DFT results

With HSE, we obtain for Rb5RuO4F2 (Amm2) a calculated band gap of 1.80 eV.

With HSE, we obtain for ZrPt6Sn (P4/mmm) a calculated band gap of 0.00 eV.

Calculations on KCoCl3 (P63/mmc) with HSE yield a calculated band gap of 4.30 eV.

Calculations on MoPdPt (Pmmn) with r²SCAN yield a calculated band gap of 0.00 eV.

Calculations on CsPbPO4 (Pnma) with HSE yield a calculated band gap of 5.30 eV.

With r²SCAN, we obtain for EuZn2Si2 (I4/mmm) a calculated band gap of 0.00 eV.

Calculations on ScIn3S6 (R3) with HSE yield a calculated band gap of 2.31 eV.

Calculations on C12H15Br3 (P-1) with r²SCAN+rVV10 yield a calculated band gap of 3.29 eV.

With HSE, we obtain for TaTcRuSi (F-43m) a calculated band gap of 0.00 eV.

With HSE, we obtain for BaB2TeO6 (R-3) a calculated band gap of 3.83 eV.

With r²SCAN+rVV10, we obtain for In4I3Cl (Cmmm) a calculated band gap of 0.92 eV.

With HSE, we obtain for C14H18Cl2N2PdS2 (P21/c) a calculated band gap of 2.63 eV.

Calculations on Cs4TlPu3O12 (C2/m) with HSE yield a calculated band gap of 2.09 eV.

Calculations on OsOCl4 (P21/c) with HSE yield a calculated band gap of 2.35 eV.

With HSE, we obtain for K2Tb2US6 (C2/m) (remark: 4f levels left out) a calculated band gap of 2.81 eV.

With r²SCAN, we obtain for Ag2AuSn4 (C2/m) a calculated band gap of 0.00 eV.

Calculations on Sr4Hf3O10 (I4/mmm) with GW (G0W0 from r²SCAN) yield a calculated band gap of 5.99 eV.

With r²SCAN, we obtain for La2RhGe2 (C2/m) a calculated band gap of 0.00 eV.

Calculations on BaScIO6 (P312) with HSE yield a calculated band gap of 4.37 eV.

With HSE, we obtain for NiMn3Sn2(PO4)6 (P1) a calculated band gap of 1.52 eV.

Calculations on Rb2Na4P6O18·6H2O (P-1) with HSE yield a calculated band gap of 7.06 eV.

With HSE, we obtain for Na3H2Cl (P-3m1) a calculated band gap of 5.06 eV.

With HSE, we obtain for Mn2Pd3O8 (C2/m) a calculated band gap of 2.02 eV.

Calculations on C14H13BrCl2N2O2PtS (P-1) with r²SCAN+rVV10 yield a calculated band gap of 2.21 eV.